Sb3S2 in R-3m by r²SCAN+rVV10 -> net moment 0.00 μB per atom
Ca5Tl2Bi6 in Pbam by r²SCAN+rVV10 -> net moment 0.00 μB per atom
1T-ZrSe2 in P-3m1 by r²SCAN+D4 -> net moment 0.00 μB per atom
NiGaSn in F-43m by DFT (r2SCAN) -> net moment 0.00 μB per atom
MgHg7Zn24S32 in Cm by r²SCANh -> net moment 0.00 μB per atom
Ag7CuCd4Si4S16 in I-4 by r²SCANh -> net moment 0.00 μB per atom
Ag4Sb2O5 in Pnna by hybrid DFT (HSE06) -> net moment 0.00 μB per atom
Ti2SiC in P63/mmc by r²SCAN+rVV10 -> net moment 0.00 μB per atom
B2CS in P-4m2 by r²SCAN+rVV10 -> net moment 0.00 μB per atom
BiMg2O2(PO4) in Cmcm by DFT (r2SCAN) -> net moment 0.00 μB per atom
MnPt2Al4 in R-3m by DFT (r2SCAN) -> net moment 0.00 μB per atom
Ca25Mg7O32 in Fmmm by r²SCAN0 -> net moment 0.00 μB per atom
CsHg2Pb4 in Cmmm by r²SCAN+rVV10 -> net moment 0.00 μB per atom
Ca3Ga2Si2 in Immm by DFT (r2SCAN) -> net moment 0.00 μB per atom
Cu2ZnGeTeS3 in Cm by DFT (r2SCAN) -> net moment 0.00 μB per atom
Zn3Mo2O9 in P21/m by hybrid DFT (HSE06) -> net moment 0.00 μB per atom
Hf3Cu3N in Fd-3m by DFT (r2SCAN) -> net moment 0.00 μB per atom
Sr2ZnTeO6 in P21/c by DFT (r2SCAN) -> net moment 0.00 μB per atom
X2-scandium oxyorthosilicate by PBE0 -> net moment 0.00 μB per atom
antifluorite potassium telluride by DFT (r2SCAN) -> net moment 0.00 μB per atom
In16CAs15 in I-43m by r²SCAN+rVV10 -> net moment 0.00 μB per atom
Mo7SeF48 in Im-3m by HSE06+D3 -> net moment 0.00 μB per atom
Li3Ba2MgSb4 in P-4m2 by r²SCAN+rVV10 (remark: the magnetic order is undecided) -> net moment 0.08 μB per atom
Pb7MnSn8Te16 in Cm by DFT (r2SCAN) -> net moment 0.00 μB per atom
Sc24In7AsS48 in R3 by r²SCANh -> net moment 0.00 μB per atom
NbTe5 in Cmcm by r²SCAN+D4 -> net moment 0.00 μB per atom
weberite-type La3TaO7 in Cmcm by r²SCAN+rVV10 -> net moment 0.00 μB per atom
Zn4Cr3P8O28Te in P1 by r²SCAN+U (remark: the magnetic order is undecided) -> net moment 0.09 μB per atom
Bi7RhSb24Se48 in Cm by r²SCAN+rVV10 -> net moment 0.00 μB per atom
GaBF4 in I-42m by r²SCAN+rVV10 -> net moment 0.00 μB per atom
Al16Ti7NbO40 in Fmm2 by DFT (r2SCAN) (remark: the magnetic order is undecided) -> net moment 0.02 μB per atom
boron nitride in Fmm2 by r²SCAN+D4 -> net moment 0.00 μB per atom